DFT results

- monoclinic Y2GeSiO7 (Cm), +0.75% uniaxial deformation along [001]: vdW-DF-cx (remark: doubtful) hole effective mass (harmonic mean over directions) 3.247 m_e